DFT results

| formula | symmetry | method | average distance from Si to its 9 nearest neighbors [Å] | average distance from Ge to its 9 nearest neighbors [Å] |
|---|---|---|---|---|
| Mn4Sc4Si3Ge | Pm, No. 6 | DFT-r2SCAN | 2.691 | 2.720 |
| Zr6SiGe5 | C2, No. 5 | DFT-r2SCAN | 2.757 | 2.784 |